Computed values

Task: estimate the r2SCAN with semicore states result for an O atom (bonded to 1 In, 1 Ga and 1 Zn at 1.83 to 2.11 Å) in amorphous indium gallium zinc oxide with an atomic ratio of In:Ga:Zn = 2:1:1 (melt-quench model no. 4, without defects) (remark: such values missed their lab check; a learned potential made the glass).
Answer: ¹⁷O C_Q -4.50 MHz

Task: estimate the LAK on r2SCAN geometries result for an O atom (bonded to 2 Ga and 1 Zn; 3.56 Å from the defect) at interstitial H (charge -1; as H on metal; nearest metals Ga at 1.6 Å, Zn at 1.9 Å, Zn at 2.6 Å, Ga at 2.7 Å and Ga at 3.1 Å) in amorphous indium gallium zinc oxide with an atomic ratio of In:Ga:Zn = 1:3:6 (remark: such values missed their lab check; a learned potential made the glass; usually not the lowest form at this charge).
Answer: ¹⁷O C_Q 5.21 MHz

Task: estimate the LAK on r2SCAN geometries result for an O atom (bonded to 1 In and 2 Ga at 1.83 to 2.17 Å) in amorphous InGaZnO4 (melt-quench model no. 7, without defects) (remark: such values missed their lab check; a learned potential made the glass).
Answer: ¹⁷O C_Q 4.37 MHz

Q: What does HSE06 on r2SCAN geometries give for an O atom (bonded to 1 In, 1 Ga and 1 Zn at 1.88 to 2.13 Å) in amorphous In-Ga-Zn oxide (In:Ga:Zn = 1:4:1) (defect-free, quenched sample 2) (remark: such values missed their lab check; a learned potential made the glass)?
A: The ¹⁷O C_Q is 2.67 MHz.